compound	symmetry	functional	remark	alloy formation enthalpy from the C2/m parent compounds Ba2LaNbO6 and Ca2LaNbO6 [meV atom⁻¹]
BaCa3La2Nb2O12	Pm	SevenNet-0+D3(BJ) (machine-learned potential)	doubtful: the cell and its end members may not have kept one structure	20.75